Calculated properties

| Formula | Space group | Functional | Result |
|---|---|---|---|
| Cl3CsF2Th | Pnma | r2SCAN+rVV10 | density 4.56 g/cm³; energy above competing phases 129 meV/atom; cohesive energy 4.94 eV/atom |
| CuLiTe | P4/nmm | r²SCAN | density 5.73 g/cm³; cohesive energy 3.18 eV/atom |
| CsSbS2 | C2/c | r2SCAN+rVV10 | density 3.73 g/cm³; energy above competing phases 27 meV/atom; cohesive energy 3.30 eV/atom |
| Ge2HgY2 | P4/mbm | r²SCAN | density 7.75 g/cm³; cohesive energy 4.07 eV/atom; states at Fermi level 0.363 per eV per atom |
| PdSSe | P21 | optB86b-vdW | density 5.86 g/cm³; energy above competing phases 37 meV/atom |
| As2CaK4 | P-4m2 | r²SCAN | density 2.63 g/cm³; energy above competing phases 222 meV/atom; cohesive energy 2.09 eV/atom |
| Hg2O | P-1 | r2SCAN+rVV10 | density 12.17 g/cm³; cohesive energy 1.73 eV/atom |
| KCoNiAs2 | I-4m2 | r²SCAN | density 5.15 g/cm³; cohesive energy 3.60 eV/atom; states at Fermi level 0.56 per eV per atom |